Calculated properties

r2SCAN run on hexagonal InAlO3 [P6_3/mmc], temperature: 300, carriers: electrons, doping: 19 finished: best-to-worst-axis S²σ ratio at 300 K from AMSET, at the electron concentration that maximizes the best-axis S²σ = 1.0, peak n-type ZT at 300 K with an assumed lattice thermal conductivity = 0.11, electron deformation potential = 6.5 eV, high-frequency dielectric constant used as input to AMSET = 3.6, static relative permittivity supplied to AMSET = 9.9, effective polar-mode energy E_po = 78 meV
r2SCAN run on hexagonal ordered Sr0.8Ca0.2O [P6_3/mmc] finished: cell volume per atom = 17 A^3/atom
r2SCAN+rVV10 run on tetragonal Ga4Al5Sb9 [I-4m2] finished: cell volume per atom = 29 A^3/atom
r2SCAN run on tetragonal ScTiN2 [P4/mmm] finished: cell volume per atom = 10 A^3/atom
r2SCAN run on tetragonal Ti2CoAl3 [P-4m2] finished: cell volume per atom = 15 A^3/atom
r2SCAN+rVV10 run on trigonal PbSnTa2S4 [P3m1] finished: calculated bandgap energy = 0.0 eV
r2SCAN run on Pd32C [Pm-3m], no spin finished: formation energy = 0.0 eV/atom
r2SCAN+rVV10 run on cubic RhPdZnIn [F-43m], (111)-oriented surface finished: E_surf = 1.7 J m-2